DFT results

With PBEsol+DMFT, we obtain for MnCoPt2Ni2 (No. 3) a largest lasting moment of a d shell in the paramagnet of 3.560 μB and a largest instantaneous moment of a d shell of 3.721 μB.
Calculations on VTi5C6 (No. 12) (+1.5% (100) biaxial strain) with PBEsol+DMFT yield a largest lasting moment of a d shell in the paramagnet of 0.060 μB, a largest instantaneous moment of a d shell of 1.706 μB and a mass enhancement of the quasiparticles of 1.092.
Calculations on ordered PdS0.5Se0.5 (No. 115) with PBEsol+DMFT yield a largest lasting moment of a d shell in the paramagnet of 0.011 μB, a largest instantaneous moment of a d shell of 0.830 μB and a mass enhancement of the quasiparticles of 1.062.
Calculations on GdNiMg4Ge2 (No. 166) with PBEsol+DMFT yield a largest lasting moment of a d shell in the paramagnet of 0.018 μB, a largest instantaneous moment of a d shell of 0.751 μB and a mass enhancement of the quasiparticles of 1.019.
Calculations on Cu2CrSe4 (No. 121) (uniaxial [001] strain of -1%) with PBEsol+DMFT yield a largest lasting moment of a d shell in the paramagnet of 0.122 μB, a largest instantaneous moment of a d shell of 1.916 μB and a mass enhancement of the quasiparticles of 1.094.
Calculations on delafossite CuNbN2 with PBEsol+DMFT yield a largest lasting moment of a d shell in the paramagnet of 0.000 μB and a largest instantaneous moment of a d shell of 1.481 μB.
Calculations on Sc3CoIn (No. 194) (uniaxial [1-100] strain of -2.4%) with PBEsol+DMFT yield a largest lasting moment of a d shell in the paramagnet of 0.057 μB, a largest instantaneous moment of a d shell of 1.366 μB and a mass enhancement of the quasiparticles of 1.023.
With PBEsol+DMFT, we obtain for MnCo2Zn3 (Cmmm) (+1% biaxial strain in the (001) plane, other dimensions held) a largest lasting moment of a d shell in the paramagnet of 3.173 μB and a largest instantaneous moment of a d shell of 3.365 μB.
With PBEsol+DMFT, we obtain for BaPd3O4 (No. 65) a largest lasting moment of a d shell in the paramagnet of 0.013 μB and a largest instantaneous moment of a d shell of 0.769 μB.
Calculations on InRhCo2C (No. 123) with PBEsol+DMFT yield a largest lasting moment of a d shell in the paramagnet of 0.349 μB, a largest instantaneous moment of a d shell of 1.465 μB and a mass enhancement of the quasiparticles of 1.724.
With PBEsol+DMFT, we obtain for NiAu3 (I4/mmm) a largest lasting moment of a d shell in the paramagnet of 0.519 μB, a largest instantaneous moment of a d shell of 1.010 μB and a mass enhancement of the quasiparticles of 2.441.
With PBEsol+DMFT, we obtain for Ti3Se4 (No. 176) a largest lasting moment of a d shell in the paramagnet of 0.162 μB, a largest instantaneous moment of a d shell of 1.599 μB and a mass enhancement of the quasiparticles of 1.247.